Simulation summary

| Compound | Space group | Functional | Theoretical HISS band gap [eV] | Theoretical E_g^dir − E_g (HISS) [eV] |
|---|---|---|---|---|
| TaRhSn | F-43m | HISS | 1.77 | 0.67 |
| orthorhombic MnFeO4H2 | No. 43 | HISS | 4.01 | 0.09 |